Calculated properties

Crystal; Space group; Functional; Mean atomic volume [Å³ per atom]
BaMgTiSe4 (barium magnesium titanium selenide); P4/nbm; SevenNet-0 (machine-learned potential); 32.2